DFT results

The reaction Hf(NMe2)4 → HfC8H24N4(H)* (in which the surface's O-H bond parts, with what it took from the surface in brackets; Hf(NMe2)4 = tetrakis(dimethylamido)hafnium) at a full inhibitor layer of dichlorodimethylsilane (bound by SiMe2Cl2 + H* → SiC2H6Cl* + HCl; 3.3 per nm²), less one molecule per cell, on a-HfO2 with an OH site density of 6.7 sites/nm² (1.19 nm² cell) was studied in HSE06-D3(BJ)//r2SCAN+rVV10 (remark: not checked against measurements; one patch of a glass that a learned potential made), where its ΔE‡ relative to the separated reactants equals 0.03 eV and its activation energy E_a referenced to the adsorbed state equals 0.91 eV.